Computed values

crystal, system, functional, remark, result
"thermal ALD of Ni2Si on Ni-terminated δ-Ni2Si(100) (axes b < a < c) from Ni(dmap)2, then SiH4", "doses: 10 Pa for 2 s then 100 Pa for 10 s, with 5 s purges, dmap: 1-dimethylamino-2-propoxide", a mean-field microkinetic model on RPBE//rev-vdW-DF2 (worse than guessing on published processes), "this model missed its lab check; growth from the precursor alone may be false; the model has no sink for the precursor's carbon, so any that stays limits growth; saturation is unsure, as dense layers rebuild the surface; no growth of Ni2Si, with solid C favoured; that may be false, as this functional puts deposition too far uphill; not yet steady", net Ni deposition per ALD cycle at 100 °C 0.00 atoms/nm²; net Si deposition per ALD cycle at 100 °C 0.0078 atoms/nm²; net Ni deposition per ALD cycle at 200 °C 0.00 atoms/nm²; net Si deposition per ALD cycle at 200 °C 0.0092 atoms/nm²; net Ni deposition per ALD cycle at 300 °C 0.010 atoms/nm²; net Si deposition per ALD cycle at 300 °C 0.020 atoms/nm²
"thermal ALD, film: NiSi, starting surface: NiSi(111), mixed Ni/Si termination, pulse sequence: NiCl2, SiH2Cl2", "doses: 10 Pa for 2 s then 100 Pa for 10 s, with 5 s purges", a mean-field microkinetic model on optB88-vdW//rev-vdW-DF2 (worse than guessing on published processes), this model missed its lab check; growth from the precursor alone may be false; self-limited growth; the amount may depend on the film's assumed reach; growth that counts as self-limited may still rise with the dose, net Ni deposition per ALD cycle at 400 °C 22 atoms/nm²; net Si deposition per ALD cycle at 400 °C 19 atoms/nm²
"thermal ABC-type ALD of NiSi2 (A = Ni(CH2CHCH2)2, B = SiCl4, C = H2) on Si-terminated NiSi2(111)", "doses: 10 Pa for 2 s then 100 Pa for 10 s then 100 Pa for 10 s, with 5 s purges", a mean-field microkinetic model on optB88-vdW//rev-vdW-DF2 (worse than guessing on published processes), "this model missed its lab check; growth from the precursor alone may be false; the model has no sink for the precursor's carbon, so any that stays limits growth; saturation is unsure, as dense layers rebuild the surface; self-limited growth, off the film's composition; may be a numerical spike; growth that counts as self-limited may still rise with the dose", net Ni deposition per ALD cycle at 300 °C 8.2 atoms/nm²; net Si deposition per ALD cycle at 300 °C 0.021 atoms/nm²